Computed values

r²SCAN run on Cd2GeSe4 (space group No. 121), biaxial ε∥ = +2.4%, (001) plane finished: perpendicular strain ε⊥ along the (001) normal = -3.302 %
r²SCAN run on LiNi2P2 (space group I4/mmm), +4.5% biaxial strain in the (001) plane finished: perpendicular strain ε⊥ along the (001) normal = -3.169 %
HSE06 run on scandium zirconium tantalum oxide (ScZrTaO6) (space group No. 102), biaxial ε∥ = -1.2%, (001) plane finished: perpendicular strain ε⊥ along the (001) normal = 0.780 %
r²SCAN run on Ti3Ir2Pt intermetallic (space group No. 123), biaxial ε∥ = -2.4%, (001) plane finished: perpendicular strain ε⊥ along the (001) normal = 2.134 %
HSE06 run on rubidium vanadium fluoride (Rb2VF4) (space group No. 139), biaxial ε∥ = +0.5%, (001) plane finished: perpendicular strain ε⊥ along the (001) normal = -0.285 %
HSE06 run on rubidium potassium rhenium oxide (RbK2ReO4) (space group No. 82), biaxial ε∥ = -0.8%, (001) plane finished: perpendicular strain ε⊥ along the (001) normal = 1.368 %
r²SCAN run on In2AlAsSb2 (space group No. 119), biaxial ε∥ = +4.5%, (001) plane finished: perpendicular strain ε⊥ along the (001) normal = -4.788 %
r²SCAN run on ordered Sc0.25In0.25Al0.5N (space group No. 115), biaxial ε∥ = +2.4%, (001) plane finished: perpendicular strain ε⊥ along the (001) normal = -3.198 %